Task: estimate the ωB97M-V//r²SCAN+rVV10 result for the reaction Si-H* + SiH2(NEt2)2 → Si-SiH2(NEt2)* + HNEt2 (ligand exchange on a hydrogen-ended surface) on 2×1-reconstructed Si(100) with each dimer atom terminated by one H (surface supercell of 1.18 nm²) (remark: not checked against measurements).
Answer: precursor-state adsorption energy before reaction (negative = bound) -0.78 eV, ΔE_rxn from the separated reactants to the separated products 0.12 eV and reaction energy from separated reactants to separated products, best site found 0.09 eV

Q: What does r²SCAN+rVV10 give for free-standing graphene with a divacancy rebuilt as three pentagons and three heptagons (simulation cell: periodic layer of 70 atoms)?
A: The work function is 4.74 eV.

Q: What does r²SCAN+rVV10 give for layered hexagonal (held flat) AlN with B on 8.33% of the cation sites (clamped to the wurtzite phase's (0001) plane at -2% biaxial strain, one quasi-random Al44B4N48 cell) (remark: not checked against measurements)?
A: The energy difference from the wurtzite film, E − E_film(wurtzite) is 527.3 meV per formula unit.

Task: estimate the optB88-vdW//rev-vdW-DF2 result for the elementary step CHNH* → CNH* + H* at the Al/Ni-terminated (110) surface of NiAl (remark: not checked against measurements).
Answer: Δ_rE for separately adsorbed species 0.29 eV